First-principles data

- freestanding (011)-oriented ZrO2 thin film 4 cation layers thick, cut from the ferroelectric orthorhombic Pca2_1 phase, P ∥ c, 3 H2O(ads) per face and 1 H⁺ transferred (+ face → − face) per 38 Å² cell: r2SCAN+rVV10 (remark: not checked against measurements) average M–(μ_3-OH) bond length at the P+ surface 2.28 angstrom, average QTAIM charge of OH with 3 cation neighbors at the surface with positive polarization charge -0.70 e